crystal & symmetry & theory & remark & ΔE_f [eV/atom] \\
\hline
orthorhombic Co3NP & Cmcm, No. 63 & DFT (r2SCAN) & - & -0.12 \\
tetragonal FeCo4Zn5 & P4/mmm, No. 123 & SevenNet-l3i5 (machine-learned potential) & doubtful: it relaxed to a cell whose proportions differ from the given one's by over 8% & -0.03 \\